Crystal & Case & Method & Remark & Result \\
\hline
HfCp2Cl2 adsorbed on TiN(111), with a full layer of O in the places of the next N & associative (non-dissociative) adsorption at 1.08 nm⁻² & rev-vdW-DF2 & an idealized termination; a bond of the surface opens & closest bonding distance of adsorbate Cl to surface Ti 2.39 Å \\
SiMeCl3 adsorbed on hydroxylated anatase TiO2(001), with 4.7 terminal OH per nm² & coverage 0.78 per nm², intact & r²SCAN+rVV10 & the real surface's reconstruction is left out & closest bonding distance of adsorbate Cl to surface Ti 2.49 Å; closest bonding distance of adsorbate Si to surface O 1.66 Å; smallest H-acceptor separation among surface-donated O-H···Cl hydrogen bonds 2.35 Å; largest Δr(Si–Cl) upon adsorption 0.291 Å; largest Δr(Si–C) upon adsorption 0.014 Å; largest Δr(C–H) upon adsorption -0.004 Å \\